Calculated properties

According to PET-OMAD-S (machine-learned potential), Ni8GeSi7 [Cm, monoclinic] (+0.8% biaxial strain in the (001) plane) has a cell volume per atom of 12.1 Å^3/atom.

According to LDA, In3AlGa2N6 [P31m] has a cell volume per atom of 12.8 Å^3/atom.

According to r2SCAN, Hg2SeTe [R3m, rhombohedral] has a cell volume per atom of 32.6 Å^3/atom.

According to PET-OMAD-S+D3(BJ) (machine-learned potential), HfSi5C6 [P3m1, trigonal] has a cell volume per atom of 11.0 Å^3/atom.